Calculated properties

Calculations on beta-NbPO5 (Pnma, #62) (ε = +2% along [100], all other strain components zero) with PBEsol yield a strain energy per atom of 4.227 meV per atom and a uniaxial stress σ (positive in tension) of 5.056 GPa. Calculations on Pd2Ni6GeSi7 (Pm, #6) (-0.75% [010] uniaxial strain) with PBEsol (remark: doubtful) yield a strain energy per atom of 0.340 meV per atom. With rev-vdW-DF2, we obtain for InGa3Se4 (Cm) (+1.6% biaxial strain in the (100) plane, other dimensions held) a strain energy per atom of 3.765 meV per atom and an avg. in-plane stress (+ = tension) of 1.511 GPa. With PET-OMAD-S (machine-learned potential), we obtain for Pd (Fm-3m, #225) (-2% equibiaxial strain in (001)) a strain energy per atom of 3.492 meV per atom and an avg. in-plane stress (+ = tension) of -2.119 GPa. Calculations on zinc-blende ZnO (+1% equibiaxial strain in (111)) with PBEsol+D3(BJ) yield a strain energy per atom of 1.678 meV per atom and an avg. in-plane stress (+ = tension) of 2.494 GPa. With PBE, we obtain for CuCo4AlSe8 (F-43m, #216) (ε = -1.5% along [111], all other strain components zero) a strain energy per atom of 2.063 meV per atom and a uniaxial stress σ (positive in tension) of -2.357 GPa. With MACE-MPA-0 (machine-learned potential), we obtain for a nanosheet of W2Se3Te (in-plane uniaxial ε = +2.25%, ⊥ shortest lattice translation) a strain energy per atom of 5.017 meV per atom and a 2D uniaxial stress σ (positive in tension) of 2.144 N/m. Calculations on marcasite-type FeSe2 (Pnnm, #58) (+2.4% [010] uniaxial strain) with LDA (remark: doubtful) yield a strain energy per atom of 8.808 meV per atom and a uniaxial stress σ (positive in tension) of 7.303 GPa. With PET-OMat-S (machine-learned potential), we obtain for WAs2 (C2/m, #12) (ε = +3% along [100], all other strain components zero) a strain energy per atom of 10.89 meV per atom and a uniaxial stress σ (positive in tension) of 6.430 GPa. Calculations on MnFe2Co2Ni7 (Amm2, #38) (-2.4% equibiaxial strain in (001)) with MEAM (force field) yield a strain energy per atom of 14.22 meV per atom and an avg. in-plane stress (+ = tension) of -8.573 GPa. With GFN1-xTB (tight binding), we obtain for hcp Ru (P6_3/mmc, #194) (+0.75% equibiaxial strain in (0001)) a strain energy per atom of 2.526 meV per atom and an avg. in-plane stress (+ = tension) of 3.301 GPa. Calculations on B1 HfN (-3% equibiaxial strain in (001)) with MACE-MPA-0 (machine-learned potential) yield a strain energy per atom of 42.23 meV per atom and an avg. in-plane stress (+ = tension) of -21.16 GPa. With PET-OMat-S (machine-learned potential), we obtain for Cd2Hg3Se2Te3 (Imm2, #44) (+1.5% equibiaxial strain in (001)) a strain energy per atom of 1.689 meV per atom and an avg. in-plane stress (+ = tension) of 0.515 GPa. With PET-OMat-S (machine-learned potential), we obtain for a sheet of VCl3 (+4.5% biaxial strain in its plane) a strain energy per atom of 18.96 meV per atom and a mean in-plane stress (σxx + σyy)/2 (negative in compression) of 1.598 N/m. Calculations on cubic CdSe (F-43m, #216) (+0.5% [110] uniaxial strain) with rVV10 yield a strain energy per atom of 0.057 meV per atom and a uniaxial stress σ (positive in tension) of 0.187 GPa. Calculations on diopside (CaMgSi2O6) (C2/c, #15) (-2% equibiaxial strain in (001)) with PBEsol yield a strain energy per atom of 7.196 meV per atom and an avg. in-plane stress (+ = tension) of -5.108 GPa. Calculations on W3MoO12 (I4mm, #107) (-2.4% [110] uniaxial strain) with PBEsol yield a strain energy per atom of 5.605 meV per atom and a uniaxial stress σ (positive in tension) of -5.211 GPa. Calculations on ZrTaC2 (P4/mmm, #123) (shear strain of +2.25% between the [001] and [110] directions) with PET-OMAD-S (machine-learned potential) yield a strain energy per atom of 2.282 meV per atom and a shear stress of 2.868 GPa. With r2SCAN, we obtain for ZnGeAs2 (R3m, #160) (shear strain of +1.8% between the [1-100] and [0001] directions) a strain energy per atom of 0.757 meV per atom and a shear stress of 0.589 GPa. Calculations on La3Ag3Si2Ge (P-6) (-1% biaxial strain in the (0001) plane) with PET-OMAD-S (machine-learned potential) yield a strain energy per atom of 1.085 meV per atom and an avg. in-plane stress (+ = tension) of -0.833 GPa. Calculations on TiMoS2Se2 (P3m1, #156) (+3% equibiaxial strain in (0001)) with rVV10 yield a strain energy per atom of 21.19 meV per atom and an avg. in-plane stress (+ = tension) of 5.218 GPa. With HSE06, we obtain for MgZnO2 (P3m1, #156) (+1.5% equibiaxial strain in (0001)) (remark: doubtful: it includes the strain energy of another functional's geometry) a strain energy per atom of 8.058 meV per atom. Calculations on InGaAlSb3 (P3m1) (-1% uniaxial strain along [1-100]) with PBE yield a strain energy per atom of 0.539 meV per atom and a uniaxial stress σ (positive in tension) of -0.587 GPa. With GFN1-xTB (tight binding), we obtain for Ag2ClBr (R-3m, #166) (-1.5% equibiaxial strain in (0001)) a strain energy per atom of 0.725 meV per atom and an avg. in-plane stress (+ = tension) of -0.324 GPa.